Within r2SCAN+rVV10//rev-vdW-DF2, SiH3CH3 adsorbate on Mo3Si(110), Si-terminated (remark: the same calculation in rev-vdW-DF2 missed its lab check on binding energies) is found to have a Gibbs free energy change on adsorption (harmonic) at 200 °C and 10 Pa of -0.31 eV, a Gibbs free energy change on adsorption (harmonic) at 300 °C and 10 Pa of -0.06 eV and a Gibbs free energy change on adsorption (harmonic) at 400 °C and 10 Pa of 0.19 eV. Within HSE06 on r2SCAN+rVV10 geometries, polar orthorhombic (Pca21) ZrO2 with Ba on 3.12% of the cation sites and compensating vacancies on 1.56% of the O sites (clamped to the polar phase's (111) plane at -2% biaxial strain, in its own lowest orientation, one quasi-random Zr31BaO63 cell) (remark: not checked against measurements) is found to have an offset of the highest occupied level from that of the polar Pca2_1 film, aligned at the anions of 0.00 eV and a conduction band edge relative to that of the polar Pca21 film, with levels aligned at the anions of 0.00 eV. Within DFT (r2SCAN), a Zn atom (bonded to 4 O; 3.48 Å from the defect) (the lower in coupling of 2 such) at an O vacancy (charge 0; the missing O was bonded to 2 In and 1 Zn; nearest metals Zn at 1.7 Å, In at 1.9 Å, In at 2.1 Å, In at 3.3 Å and Zn at 3.5 Å) in amorphous oxide with a metal composition of In:Ga:Zn = 2:1:3 (remark: such values missed their lab check; a learned potential made the glass; it may ionize in a larger cell) is found to have a C_Q(⁶⁷Zn) of -14.7 MHz and an asymmetry parameter η of the electric field gradient tensor of 0.61. An In atom (bonded to 6 O; 3.60 Å from the defect) at an O vacancy (charge +2; the missing O was bonded to 3 In; nearest metals In at 2.2 Å, In at 2.4 Å, In at 2.6 Å, In at 3.2 Å and In at 3.6 Å) in amorphous form of In2O3 was studied in LAK on r2SCAN geometries (remark: such values missed their lab check, which had only other elements; a learned potential made the glass), where its ¹¹⁵In quadrupolar coupling constant C_Q equals 215 MHz. the gas-phase addition MoOF4 + N2H4 → Mo(NH2NH)(OH)F4 was studied in ωB97X-D3(BJ), where its interatomic distance of the former H–N bond in the product equals 3.35 Å, its residual H···N Mayer bond order in the product after cleavage of that bond equals 0.00, its Mo-N distance in the product (new bond) equals 2.01 Å, its MBO of the newly formed Mo–N bond in the product equals 1.59, its H-O distance in the product (new bond) equals 0.97 Å and its MBO of the newly formed H–O bond in the product equals 0.93. O in place of one Ta atom 0.9 Å below the N-terminated ε-TaN(10-11) surface (O relaxes off the site) was studied in BEEF-vdW on rescaled rev-vdW-DF2 geometries (remark: the same calculation in rev-vdW-DF2 missed its lab check on pure metals; a host atom moved far off its site; metastable, as the impurity lies over 1 eV lower away from the site), where its substitution energy of O for Ta (O referenced to gas-phase H2O minus H2, Ta to solid Ta) equals 2.07 eV. Within r2SCAN+rVV10, an O atom (in F4HOW; bonded to H and W, and to Ga of the surface) of the adsorbed product of the step O-WF5* + H2O → O-WF4(OH)* + HF (earlier: WF6 binds at O-H and loses F as HF) on a-InGaZnO4 with OH coverage of 6.9 nm⁻² (coverage 0.86 per nm²) (remark: one small patch, and a learned potential made the glass; the surface is metastable, as it has a lower form; the product may have lower forms) is found to have an O–H bond length of 0.96 Å, an O–W bond length of 2.10 Å, a r(O_ads–Ga_surf) of 1.93 Å and a height h above the top non-H atom of the adsorbate-free slab of 0.5 Å. Within r2SCAN with HSE06 band edges, the cobalt interstitial in zinc-blende Ge0.5Si0.5 (F-43m) (in the growth that favours it most, with chemical potentials relative to the elements of -1.23 eV for Co) (remark: a lower state may be missing; not checked against measurements) is found to have an E_form at the VBM (q = +1) of 2.34 eV, an E_form at the VBM (q = 0) of 3.13 eV, an E_form at the VBM (q = -1) of 4.15 eV and a defect formation energy with E_F halfway between the VBM and CBM of 2.89 eV. an isolated neutral Zn–As atom pair (lowest electronic state found, relative to the separate atoms) was studied in scalar-relativistic CCSD(T) (remark: not checked against measurements), where its interaction energy at a separation of 1.1 Å equals 63.50 eV, its interaction energy at a separation of 1.2 Å equals 40.24 eV, its interaction energy at a separation of 1.3 Å equals 25.82 eV, its interaction energy at a separation of 1.4 Å equals 16.61 eV, its interaction energy at a separation of 1.5 Å equals 10.62 eV and its interaction energy at a separation of 1.6 Å equals 6.693 eV. The reaction Cl* + H* → HCl(g) (recombinative desorption) with one atom from each of two neighbouring top atoms that aren't dimerised (SiH-Cl and SiH-H) on otherwise H-covered Si(001)-(2×1) with an in-plane strain of −1.5% (2.29 nm² cell) was studied in transition-state theory on rev-vdW-DF2//r2SCAN+rVV10 (remark: r2SCAN+rVV10 missed its lab check on barriers; a lower path may exist), where its lg(k/s⁻¹) at 400 °C equals -1.1, its lg(k/s⁻¹) at 600 °C equals 2.1, its lg(k/s⁻¹) at 800 °C equals 4.2 and its lg(k/s⁻¹) at 1000 °C equals 5.6. One Xe atom in amorphous Si44N62H26 (a model of SiN:H at 20 at.% H concentration) (at one cell's bottleneck, in a ring of 7 Si and 7 N atoms, centred 1.71 Å from the nearest atom of the undisturbed glass, closest contact Xe to H 2.51 Å) was studied in PBE0-D3(BJ) on r2SCAN+rVV10 geometries (remark: not checked against measurements; the glass is a bond-switching model; bonds of the glass change), where its bottleneck energy of the easiest permeation path through the glass, relative to the permeant in vacuum equals 5.40 eV and its diffusion activation energy E_D (maximum along the most favourable pathway through the glass, measured from the most stable site) equals 4.37 eV. Within DFT (r2SCAN), an O atom (bonded to 4 Zn; 3.77 Å from the defect) at an O vacancy holding two H (charge 0; as two H on metals; the missing O was bonded to 2 In and 2 Zn; nearest metals Zn at 1.9 Å, In at 2.1 Å, In at 2.2 Å, Zn at 3.0 Å and Zn at 3.3 Å) in non-crystalline In-Zn oxide of metal composition In:Zn = 1:2 (remark: not checked against measurements; a learned potential made the glass; with the core hole its sign may differ) is found to have an initial-state O 1s core-level shift (CLS) from the mean O binding energy in the defect-free film of 0.45 eV and an initial-state O 1s core-level binding energy shift relative to the same atom in the defect-free structure of 0.01 eV. Within HISS, N on O's site in amorphous In-Ga-Zn oxide (In:Ga:Zn = 1:3:2) (at an O site originally bonded to Ga at 1.82 Å, Ga at 1.88 Å, Zn at 1.94 Å, Fermi level at the conduction band minimum, against ½N2 and ½O2) (remark: a learned potential made the glass; not checked against measurements, and a related check on crystals missed; a single hole may be bound too weakly; one site in one model) is found to have an E_form, charge state 0 of 4.71 eV. an intermediate of the gas-phase ligand exchange In(CH3)3 + AlH3 → InH(CH3)2 + AlH2(CH3) (singlet, with both the old and the new bonds) was studied in ωB97M-V//ωB97X-D3(BJ) (remark: not checked against measurements), where its ΔH(298 K) relative to separated reactants equals -104.9 kJ mol⁻¹. Within DFT (PBEsol), indium incorporated on the silicon sublattice in fluorite-type NiSi2 (remark: not checked against measurements) is found to have a formation energy relative to the unstrained crystal at -1.5% hydrostatic volume strain of 128 meV, a formation energy relative to the unstrained crystal at +1.5% hydrostatic volume strain of -124 meV, a ΔE_f at -2% biaxial strain in the (001) plane of 124 meV, a ΔE_f at +2% biaxial strain in the (001) plane of -55 meV, a change in defect formation energy at -1% strain under uniaxial stress along [100] of 18 meV and a change in defect formation energy at +1% strain under uniaxial stress along [100] of -10 meV. scission of surface-bound Al(C2H5)2F into surface-bound Al(C2H5)F and C2H5 on the Al/Ni termination of NiAl(110) was studied in harmonic transition-state theory on r2SCAN+rVV10//rev-vdW-DF2 (remark: the same calculation in rev-vdW-DF2 missed its lab check on barriers), where its log10 of the forward rate constant in s⁻¹ at 200 °C equals 9.7, its log10 of the forward rate constant in s⁻¹ at 300 °C equals 10.1, its log10 of the forward rate constant in s⁻¹ at 400 °C equals 10.4, its log₁₀(k_−1/s⁻¹), reverse step, per site with θ = 1 for each reacting adsorbate, T = 300 °C equals 10.5 and its common logarithm of the reaction probability per molecule striking the surface from the gas at 300 °C equals 0.0.